Computed values

We ran harmonic transition-state theory on rev-vdW-DF2 on SiH₃OC(CH₃)(CHC(CH₃)(O))(a) fragmentation to acac(a) + SiH₃(a) on (011)-oriented PtSi with a terminating layer of Si (axes chosen so that b < a < c) (acac: acetylacetonate) (remark: this method missed its lab check on barriers; a lower, chelated state may have been missed; the saddle is mainly another motion than the bond's breaking) and found that its decadic logarithm of the forward rate coefficient in s⁻¹ at 200 °C is 1.0, its decadic logarithm of the forward rate coefficient in s⁻¹ at 300 °C is 3.1 and its decadic logarithm of the forward rate coefficient in s⁻¹ at 400 °C is 4.6.